Calculated properties

DFT (r2SCAN) gives Ni5Ir4 in I4/mmm a nearest neighbours (Ni–Ir) of 2.54 Å and a nearest neighbours (Ni–Ni) of 2.54 Å.
DFT (r2SCAN) predicts that Pd3ScS4 in Pm-3n has a nearest neighbours (Pd–S) of 2.33 Å and a nearest neighbours (Sc–S) of 2.86 Å.
DFT (r2SCAN) gives La5Si2 in C2/c a nearest neighbours (La–Si) of 3.07 Å.
r2SCAN+rVV10 gives FrKSb3 in Fmmm a nearest neighbours (Sb–Sb) of 2.78 Å, a nearest neighbours (K–Sb) of 3.69 Å and a nearest neighbours (Fr–Sb) of 3.96 Å.
DFT (r2SCAN) gives PdPt4Ag4 in I4/mmm a nearest neighbours (Pt–Pt) of 2.71 Å, a nearest neighbours (Ag–Ag) of 2.82 Å and a nearest neighbours (Pd–Ag) of 2.83 Å.
DFT (r2SCAN) predicts that FePtAs6 in C2/m has a nearest neighbours (Fe–As) of 2.32 Å and a nearest neighbours (Pt–As) of 2.46 Å.
DFT (r2SCAN) predicts that MgNbIrZn in F-43m has a nearest neighbours (Ir–Zn) of 2.71 Å, a nearest neighbours (Mg–Nb) of 2.71 Å and a nearest neighbours (Nb–Ir) of 2.71 Å.
DFT (r2SCAN) predicts that LaCrS3 in Pnma has a nearest neighbours (Cr–S) of 2.38 Å and a nearest neighbours (La–S) of 2.98 Å.
DFT (r2SCAN) predicts that Cu2InSe2S in Cc has a nearest neighbours (Cu–S) of 2.26 Å, a nearest neighbours (Cu–Se) of 2.39 Å and a nearest neighbours (In–S) of 2.48 Å.
DFT (r2SCAN) gives Ta4NbRu3 in P4/mmm a nearest neighbours (Ta–Nb) of 2.75 Å and a nearest neighbours (Ta–Ru) of 2.75 Å.
DFT (r2SCAN) predicts that Cu3Ir4O12 in Im-3 has a nearest neighbours (Cu–O) of 1.88 Å and a nearest neighbours (Ir–O) of 1.98 Å.
r2SCAN+U+rVV10 predicts that MnInBrCl2 in P21/m has a nearest neighbours (Mn–Cl) of 2.37 Å, a nearest neighbours (Mn–Br) of 2.49 Å and a nearest neighbours (In–Cl) of 2.90 Å.
DFT (r2SCAN) gives WMoCr2 in P4/mmm a nearest neighbours (Mo–Cr) of 2.60 Å and a nearest neighbours (W–Cr) of 2.61 Å.
r2SCAN+rVV10 gives Fr3KTe2 in P-4m2 a nearest neighbours (Fr–Te) of 3.76 Å and a nearest neighbours (K–Te) of 3.76 Å.
r2SCAN+U gives CeMoF6 in P312 a nearest neighbours (Mo–F) of 2.06 Å and a nearest neighbours (Ce–F) of 2.32 Å.
DFT (r2SCAN) predicts that FeRhPt4 in P-1 has a nearest neighbours (Fe–Rh) of 2.65 Å, a nearest neighbours (Fe–Pt) of 2.67 Å and a nearest neighbours (Pt–Pt) of 2.70 Å.
DFT (r2SCAN) gives SrIrGe3 in I4mm a nearest neighbours (Ir–Ge) of 2.40 Å and a nearest neighbours (Sr–Ge) of 3.29 Å.
DFT (r2SCAN) predicts that Cr4Ru in I4/m has a nearest neighbours (Cr–Cr) of 2.52 Å and a nearest neighbours (Cr–Ru) of 2.60 Å.
DFT (r2SCAN) gives Y2Ni4CuP3 in P-4m2 a nearest neighbours (Ni–P) of 2.21 Å, a nearest neighbours (Ni–Cu) of 2.29 Å and a nearest neighbours (Y–P) of 2.96 Å.
DFT (r2SCAN) predicts that VMo in Imma has a nearest neighbours (V–Mo) of 2.62 Å.
r2SCAN+rVV10 gives C14H12N2O3 in Cc a nearest neighbours (H–O) of 1.00 Å, a nearest neighbours (C–H) of 1.08 Å, a nearest neighbours (C–O) of 1.24 Å, a nearest neighbours (N–N) of 1.26 Å and a nearest neighbours (C–C) of 1.38 Å.
r2SCAN+rVV10 predicts that Sr2RhAs2 in C2/m has a nearest neighbours (Rh–As) of 2.41 Å and a nearest neighbours (Sr–As) of 3.06 Å.
DFT (r2SCAN) gives UB12H12 in P31c a nearest neighbours (B–H) of 1.20 Å and a nearest neighbours (U–H) of 2.50 Å.
DFT (r2SCAN) gives CrRh4Ir in Cmmm a nearest neighbours (Cr–Rh) of 2.66 Å and a nearest neighbours (Rh–Ir) of 2.66 Å.
DFT (r2SCAN) gives ordered CaAuIn1.5Al0.5 in Cm a nearest neighbours (Au–Al) of 2.63 Å, a nearest neighbours (Au–In) of 2.81 Å and a nearest neighbours (Ca–Au) of 3.00 Å.
DFT (r2SCAN) gives Mg2ZnSi2 in P-1 a nearest neighbours (Si–Si) of 2.36 Å, a nearest neighbours (Zn–Si) of 2.47 Å and a nearest neighbours (Mg–Si) of 2.71 Å.
DFT (r2SCAN) gives Na2Au2Zn in Immm a nearest neighbours (Au–Zn) of 2.59 Å and a nearest neighbours (Na–Au) of 3.08 Å.
DFT (r2SCAN) gives Pu5Pt3 in P63/mcm a nearest neighbours (Pu–Pt) of 2.89 Å and a nearest neighbours (Pu–Pu) of 3.01 Å.
r2SCAN+rVV10 predicts that C8H6F3N5O2 in P-1 has a nearest neighbours (C–C) of 1.38 Å.
DFT (r2SCAN) predicts that ordered Ti2Ga0.5Al0.5C in P-6m2 has a nearest neighbours (Ti–C) of 2.10 Å, a nearest neighbours (Ti–Ga) of 2.83 Å and a nearest neighbours (Ti–Al) of 2.89 Å.
r2SCAN+U predicts that Cs3Pu2Br9 in P-3m1 has a nearest neighbours (Pu–Br) of 2.78 Å and a nearest neighbours (Cs–Br) of 3.92 Å.
DFT (r2SCAN) gives Na3RhO4 in P2/c a nearest neighbours (Rh–O) of 1.91 Å and a nearest neighbours (Na–O) of 2.25 Å.